First-principles data

At the r²SCAN level, an O atom (bonded to 1 In and 2 Ga; 2.69 Å from the defect) at interstitial H (charge -1; as H on metal; nearest metals In at 1.9 Å, In at 1.9 Å, In at 2.8 Å, Ga at 3.0 Å and Ga at 3.1 Å) in a-In–Ga–Zn–O with cation ratio In:Ga:Zn = 2:3:1 (remark: such values missed their lab check; a learned potential made the glass; usually not the lowest form at this charge; includes a lasting rearrangement of the glass; the sign means little, as η is near 1) shows a ¹⁷O quadrupolar coupling constant C_Q of 4.58 MHz and an asymmetry parameter η of the electric field gradient tensor of 0.98.
At the LAK on r2SCAN geometries level, an O atom (bonded to 2 In and 1 Ga; 2.17 Å from the defect) at interstitial H (charge +1; as a hydroxyl; nearest metals Ga at 2.4 Å, Ga at 2.5 Å, In at 3.0 Å, Ga at 3.2 Å and Ga at 3.3 Å) in amorphous ternary oxide containing indium and gallium in a mole ratio of 1 to 2 (remark: such values missed their lab check; a learned potential made the glass; includes a lasting rearrangement of the glass) shows a ¹⁷O quadrupolar coupling constant C_Q of 3.80 MHz.
At the LAK on r2SCAN geometries level, an O atom (bonded to 1 In and 2 Ga; 3.16 Å from the defect) at an O vacancy (charge 0; the missing O was bonded to 1 Ga and 2 Zn; nearest metals Zn at 1.5 Å, Ga at 1.7 Å, Zn at 1.9 Å, Ga at 3.2 Å and In at 3.6 Å) in a-In–Ga–Zn–O with cation ratio In:Ga:Zn = 1:4:1 (remark: such values missed their lab check; a learned potential made the glass; includes a lasting rearrangement of the glass) shows a ¹⁷O quadrupolar coupling constant C_Q of 5.66 MHz.
According to r²SCAN, an O atom (bonded to 1 In and 2 Ga at 1.83 to 2.27 Å) in amorphous ternary oxide containing indium and gallium in a mole ratio of 2 to 1 (defect-free, quenched sample 7) (remark: such values missed their lab check; a learned potential made the glass) has a ¹⁷O quadrupolar coupling constant C_Q of 5.32 MHz and an asymmetry parameter η of the electric field gradient tensor of 0.03.
According to HSE06 on r2SCAN geometries, an O atom (bonded to 2 Ga and 1 Zn; 3.06 Å from the defect) at interstitial H (charge -1; as a hydroxyl; nearest metals Ga at 2.4 Å, Zn at 2.5 Å, Zn at 2.7 Å, Ga at 3.2 Å and Ga at 3.2 Å) in amorphous ternary oxide containing gallium and zinc in a mole ratio of 2 to 1 (remark: such values missed their lab check; a learned potential made the glass; metals trap two of the electrons) has a ¹⁷O quadrupolar coupling constant C_Q of 4.66 MHz.